With rev-vdW-DF2, we obtain for OH adsorbed on Rh(211) precovered with 7.5 O per nm² (1.07 nm² cell) a net Bader charge on the adsorbate of -0.36 e, a work function change on adsorption of 0.12 eV and a highest harmonic wavenumber of the adsorbate of 3545 cm-1. Calculations on tricarbonyl(trimethylenemethane)ruthenium adsorbed on a full inhibitor layer of butyltrihydroxysilane (bound by Si(nBu)(OH)3 → SiC4H11O3* + ½ H2; 5.6 per nm²), less one molecule per cell, on bare TiN(100) surface (A = 1.78 nm² per cell) with transition-state theory on optB88-vdW//r²SCAN+rVV10 (remark: not checked against measurements; with estimated vibrations) yield a Arrhenius activation energy of molecular desorption (250 °C) of 0.74 eV, a log10 of the rate constant of molecular desorption in s⁻¹ (150 °C) of 8.8, a log10 of the rate constant of molecular desorption in s⁻¹ (250 °C) of 10.5 and a log10 of the rate constant of molecular desorption in s⁻¹ (350 °C) of 11.6.